ScSb3Te6 (space group No. 166), Sb-site Pb (Pb_Sb) | a hydrogen-like model (on r2SCAN+rVV10's band mass) (remark: a hydrogen-like estimate) | defect's acceptor level by HSE06, above the valence-band top 0.00 eV | defect's deepest level by HSE06, from the nearer band edge 0.00 eV